Calculations on KIrTe2 [#194] with MACE-MPA-0+D3(BJ) (machine-learned potential) yield a volume of 27.2 Å³ per atom.
Calculations on Mg2CdZn3Te6 [P3m1] (+1.6% biaxial strain in the (0001) plane) with GW (G0W0 from HSE06) yield a calculated band gap of 2.48 eV.
Calculations on Ca2Pt3Si [#166] with PBEsol (remark: without LO-TO splitting) yield a highest zone-center phonon frequency of 280 cm⁻¹.
With PBEsol, we obtain for W4Ag [#139] a formation energy of 0.45 eV per atom.
Calculations on SnGe2SiO8 [#65] with PBEsol yield a mean electron effective mass of 0.25 electron masses.
Calculations on MgYScPd2 [#119] with r²SCAN yield a density of states within about 0.2 eV of the Fermi level of 0.780 states/eV per atom.
Calculations on AgCuV2O4 [P-6m2] with optB88-vdW yield a density of states within about 0.2 eV of the Fermi level of 0.544 states/eV per atom, a spin polarisation near the Fermi level of 2.33 % and a largest spin moment on one atom of 0.502 μB.
With optB86b-vdW, we obtain for Mo4Ir3Pt [Cmm2] a volume of 14.9 Å³ per atom.
Calculations on MgSnN2 (magnesium tin nitride) [#141] with PET-OMat-S (machine-learned potential) yield a volume of 11.5 Å³ per atom.
Calculations on Ga2NP [R3m] with BEEF-vdW yield a calculated band gap of 0.00 eV.
With HISS, we obtain for BaEu4Cd [P4/mmm] (remark: doubtful: it relaxed to a cell whose proportions differ from the given one's by over 8%; without LO-TO splitting) a highest zone-center phonon frequency of 87 cm⁻¹.
With PET-OMat-S (machine-learned potential), we obtain for B3PSb2 [#156] (remark: without LO-TO splitting) a highest zone-center phonon frequency of 740 cm⁻¹.